{"formula": "clean c-TaN(100) with a distorted structure", "case": "surface Ta atom (bonded to 5 N, and to Si of the adsorbate; 0.6 Å below the adsorbate-free surface's top heavy atom) beside reacted SiMe3Cl (split into C3H9Si (on Ta) and Cl (on Ta)), coverage 0.65 per nm²", "xc": "RPBE ΔSCF on r2SCAN+rVV10 geometries", "remark": "its lab check passed, but had no case like this; the thin slab distorts; the surface is metastable, as it has a lower form; the slab is probably too thin, so it may be 0.4 eV off; other products may be lower", "EB(Ta 4f7/2) − EB(substrate Ta 4f7/2) [eV]": -0.39}